Computed values

Formula  Method  Area-specific resistance [fΩ m²]
Σ5(310) grain boundary in molybdenum with carbon occupying interstice 1 and sulfur replacing the host atom at the spacious site  r2SCAN (our DFT code, on a learned potential's structure)  1.637
Cu Σ17(410) GB + one Cu vacancy (tight site)  r2SCAN (our DFT code, on a learned potential's structure)  0.145
a Σ3(111) grain boundary in Cu with its roomy atom taken out and S for its tight atom, in a 4-fold cell  r2SCAN (CP2K, on a learned potential's structure)  0.7396
(20-21) grain boundary of Ru interstitially co-doped with S at site 1 and O at site 2  r2SCAN (CP2K, on a learned potential's structure)  0.885
Ru (31-40) GB with interstitial C (site 2) and two Ru vacancies (loose and tight sites)  r2SCAN (our DFT code, on a learned potential's structure)  0.952
Σ17(410) grain boundary in Mo (structure 2) with C at interstitial sites 1 and 2 and substitutional O at the tight site  LDA (CP2K, unrelaxed, minimal basis)  0.741
Σ19(331) iridium grain boundary containing an interstitial phosphorus impurity at site 1  LDA (SIESTA, unrelaxed, basis: double-ζ polarised)  0.7194
(10-13)-plane grain boundary in elemental Ru  LDA (SIESTA, unrelaxed, minimal basis)  0.2384
Σ13(510) Mo grain boundary with C at interstitial site 1  LDA (CP2K, unrelaxed, basis: double-ζ polarised, transmission mesh ang: 130)  0.6282
a Σ3(111) grain boundary in Cu with B in hole 1  r2SCAN (CP2K, on a learned potential's structure)  0.5359
Σ17(530) grain boundary in Mo with O at interstitial site 3  LDA (SIESTA, unrelaxed, minimal basis)  0.6165
Ru (10-13) GB structure 2 with S_i at site 1 and S_Ru at the loose site  r2SCAN (our DFT code, on a learned potential's structure)  0.7797